Computed values

Q: What does GGA-PBE give for rhombohedral CoTi5 (R-3m, rhombohedral)?
A: The density is 5.150 g/cm³, the mean distance to the nearest neighbour is 2.535 Å, the lattice constant a is 5.453 Å, the lattice constant c is 11.21 Å, the mean distance from Ti to its 12 nearest neighbours is 2.881 Å and the mean distance from Co to its 12 nearest neighbours is 2.816 Å.

Q: What does GGA-PBE give for monoclinic Zn3MgGe4O12 (C2, monoclinic)?
A: The density is 4.769 g/cm³, the mean distance to the nearest neighbour is 1.816 Å, the lattice constant a is 10.11 Å, the lattice constant b is 9.406 Å, the lattice constant c is 5.439 Å and the β of the conventional cell is 108.8 °.

Task: estimate the GGA-PBEsol result for monoclinic CuZnCd2Mg2O6 (Cm, monoclinic).
Answer: density 5.277 g/cm³, mean distance to the nearest neighbour 1.998 Å, lattice constant a 17.05 Å, lattice constant b 3.386 Å, lattice constant c 5.442 Å and β of the conventional cell 93.21 °

Task: estimate the GGA-PBEsol result for orthorhombic Ta2RhAlO8 (Imm2, orthorhombic).
Answer: density 8.019 g/cm³, mean distance to the nearest neighbour 1.933 Å, lattice constant a 6.549 Å, lattice constant b 6.610 Å, lattice constant c 5.929 Å and mean distance from Rh to its 6 nearest neighbours 2.025 Å

Q: What does GGA-PBE give for monoclinic NbAl3Hf2C6 (C2, monoclinic)?
A: The density is 7.489 g/cm³, the mean distance to the nearest neighbour is 2.199 Å, the lattice constant a is 5.502 Å, the lattice constant b is 9.416 Å, the lattice constant c is 5.481 Å and the β of the conventional cell is 109.7 °.

Q: What does GGA-PBE give for BaSrCoMnO5 (Pmmm)?
A: The density is 5.848 g/cm³, the mean distance to the nearest neighbour is 2.097 Å, the lattice constant a is 3.880 Å, the lattice constant b is 5.499 Å, the lattice constant c is 5.574 Å and the mean distance from Sr to its 10 nearest neighbours is 2.729 Å.

Q: What does GGA-PBE give for monoclinic NbAl4HfC6 (C2/m, monoclinic)?
A: The density is 5.878 g/cm³, the mean distance to the nearest neighbour is 2.154 Å, the lattice constant a is 5.475 Å, the lattice constant b is 9.064 Å, the lattice constant c is 5.477 Å and the β of the conventional cell is 110.2 °.

Task: estimate the LDA result for Fe3Ni2Au3 (P2/m).
Answer: density 14.04 g/cm³, mean distance to the nearest neighbour 2.522 Å, lattice constant a 4.499 Å, lattice constant b 2.728 Å, lattice constant c 8.699 Å and β of the conventional cell 104.0 °

Task: estimate the GGA-PBEsol result for Ca2BrCl3 (Pm).
Answer: density 2.590 g/cm³, mean distance to the nearest neighbour 2.745 Å, lattice constant a 6.276 Å, lattice constant b 4.170 Å, lattice constant c 6.531 Å and β of the conventional cell 92.20 °

Q: What does GGA-PBE give for orthorhombic TiHf3 (Imm2, orthorhombic)?
A: The density is 11.40 g/cm³, the mean distance to the nearest neighbour is 3.050 Å, the lattice constant a is 3.150 Å, the lattice constant b is 9.914 Å, the lattice constant c is 5.441 Å and the mean distance from Hf to its 12 nearest neighbours is 3.112 Å.

Q: What does r²SCAN give for monoclinic Ag4NaKS3 (Cm, monoclinic)?
A: The density is 5.018 g/cm³, the mean distance to the nearest neighbour is 2.630 Å, the lattice constant a is 16.95 Å, the lattice constant b is 4.228 Å, the lattice constant c is 11.45 Å and the β of the conventional cell is 107.8 °.

Q: What does GGA-PBE give for tetragonal LuNaO2 (I41/amd, tetragonal)?
A: The density is 7.499 g/cm³, the mean distance to the nearest neighbour is 2.225 Å, the lattice constant a is 4.516 Å, the lattice constant c is 9.988 Å and the mean distance from Lu to its 6 nearest neighbours is 2.253 Å.

Task: estimate the GGA-PBE result for orthorhombic Ag4Li4SO3 (Imm2, orthorhombic).
Answer: density 4.736 g/cm³, mean distance to the nearest neighbour 2.044 Å, lattice constant a 3.967 Å, lattice constant b 9.591 Å, lattice constant c 9.940 Å and mean distance from O to its 6 nearest neighbours 2.085 Å

Q: What does LDA give for MgGaAl14 (R-3m)?
A: The density is 2.991 g/cm³, the mean distance to the nearest neighbour is 2.762 Å, the lattice constant a is 2.762 Å, the lattice constant c is 118.9 Å, the mean distance from Mg to its 12 nearest neighbours is 2.869 Å and the mean distance from Ga to its 12 nearest neighbours is 2.876 Å.

Task: estimate the PBE+D3(BJ) result for Sb4Se3STe2 (Pm).
Answer: density 6.128 g/cm³, mean distance to the nearest neighbour 2.885 Å, lattice constant a 7.068 Å, lattice constant b 4.080 Å, lattice constant c 9.785 Å and β of the conventional cell 103.8 °

Task: estimate the GGA-PBE result for orthorhombic VTaB4 (Immm, orthorhombic).
Answer: density 8.825 g/cm³, mean distance to the nearest neighbour 1.963 Å, lattice constant a 3.054 Å, lattice constant b 5.286 Å, lattice constant c 6.413 Å and mean distance from Ta to its 12 nearest neighbours 2.387 Å

Q: What does GGA-PBE give for monoclinic HfIn6MgO12 (C2, monoclinic)?
A: The density is 5.847 g/cm³, the mean distance to the nearest neighbour is 2.063 Å, the lattice constant a is 11.62 Å, the lattice constant b is 9.409 Å, the lattice constant c is 6.016 Å and the β of the conventional cell is 110.7 °.

Task: estimate the PBE+D3(BJ) result for MoSe3 (P4/ncc).
Answer: density 5.091 g/cm³, mean distance to the nearest neighbour 2.350 Å, lattice constant a 6.181 Å, lattice constant c 11.37 Å and mean distance from Mo to its 5 nearest neighbours 2.418 Å

Task: estimate the GGA-PBE result for Cd3ZnS4 (Pmm2).
Answer: density 4.511 g/cm³, mean distance to the nearest neighbour 2.463 Å, lattice constant a 4.088 Å, lattice constant b 8.217 Å, lattice constant c 5.817 Å and mean distance from S to its 4 nearest neighbours 2.515 Å

Task: estimate the r²SCAN result for rhombohedral Ga2Li3 (R-3m, rhombohedral).
Answer: density 3.600 g/cm³

Q: What does GGA-PBEsol give for tetragonal BiIn2P (P4mm, tetragonal)?
A: The density is 7.641 g/cm³, the mean distance to the nearest neighbour is 2.808 Å, the mean distance from Bi to its 4 nearest neighbours is 3.028 Å and the mean distance from P to its 4 nearest neighbours is 2.734 Å.

Q: What does PBE+D3(BJ) give for trigonal Ga5In3Te2Se2S4 (P3m1, trigonal)?
A: The density is 4.952 g/cm³, the mean distance to the nearest neighbour is 2.528 Å, the lattice constant a is 3.856 Å, the lattice constant c is 32.14 Å, the mean distance from In to its 4 nearest neighbours is 2.637 Å and the mean distance from Ga to its 4 nearest neighbours is 2.499 Å.

Task: estimate the GGA-PBEsol result for trigonal TiZrHfPb3O9 (P3m1, trigonal).
Answer: density 8.834 g/cm³, mean distance to the nearest neighbour 2.076 Å, lattice constant a 5.741 Å, lattice constant c 7.133 Å, mean distance from Zr to its 6 nearest neighbours 2.091 Å and mean distance from Hf to its 6 nearest neighbours 2.078 Å

Q: What does GGA-PBEsol give for cubic IrSe2 (Pa-3, cubic)?
A: The density is 10.72 g/cm³, the mean distance to the nearest neighbour is 2.483 Å, the lattice constant a is 6.008 Å and the mean distance from Ir to its 6 nearest neighbours is 2.483 Å.

Q: What does r²SCAN give for SiC3 (Cm)?
A: The density is 3.148 g/cm³, the mean distance to the nearest neighbour is 1.621 Å, the lattice constant a is 10.02 Å, the lattice constant b is 2.890 Å, the lattice constant c is 4.703 Å and the β of the conventional cell is 96.50 °.

Task: estimate the r²SCAN result for In2Ga2P2SbAs (Pm).
Answer: density 5.088 g/cm³, mean distance to the nearest neighbour 2.462 Å, lattice constant a 6.816 Å, lattice constant b 4.165 Å, lattice constant c 7.216 Å and β of the conventional cell 90.18 °

Q: What does GGA-PBE give for trigonal Sn2TiHfO8 (P3m1, trigonal)?
A: The density is 2.877 g/cm³, the mean distance to the nearest neighbour is 1.881 Å, the lattice constant a is 6.222 Å, the lattice constant c is 10.19 Å, the mean distance from Ti to its 4 nearest neighbours is 1.815 Å and the mean distance from Sn to its 4 nearest neighbours is 1.943 Å.

Q: What does GGA-PBE give for monoclinic GaAlBP3 (Pm, monoclinic)?
A: The density is 3.163 g/cm³, the mean distance to the nearest neighbour is 2.161 Å, the lattice constant a is 6.420 Å, the lattice constant b is 3.635 Å, the lattice constant c is 9.022 Å and the β of the conventional cell is 91.47 °.

Task: estimate the r²SCAN result for monoclinic NbTaScYO8 (P2, monoclinic).
Answer: density 6.094 g/cm³, mean distance to the nearest neighbour 1.960 Å, lattice constant a 4.986 Å, lattice constant b 5.658 Å, lattice constant c 5.183 Å and β of the conventional cell 93.27 °

Task: estimate the r²SCAN result for orthorhombic ZrHf4C4N (Imm2, orthorhombic).
Answer: density 11.62 g/cm³, mean distance to the nearest neighbour 2.287 Å, lattice constant a 3.274 Å, lattice constant b 4.620 Å, lattice constant c 16.38 Å and mean distance from N to its 6 nearest neighbours 2.324 Å

Q: What does r2SCAN+D3(BJ) give for orthorhombic VMo3S8 (Pmm2, orthorhombic)?
A: The density is 4.678 g/cm³, the mean distance to the nearest neighbour is 2.376 Å, the lattice constant a is 3.169 Å, the lattice constant b is 12.12 Å, the lattice constant c is 5.499 Å and the mean distance from Mo to its 6 nearest neighbours is 2.396 Å.

Q: What does GGA-PBEsol give for orthorhombic Al6As2PSb3 (Pmm2, orthorhombic)?
A: The density is 3.847 g/cm³, the mean distance to the nearest neighbour is 2.498 Å, the lattice constant a is 4.163 Å, the lattice constant b is 12.58 Å, the lattice constant c is 5.837 Å and the mean distance from As to its 4 nearest neighbours is 2.491 Å.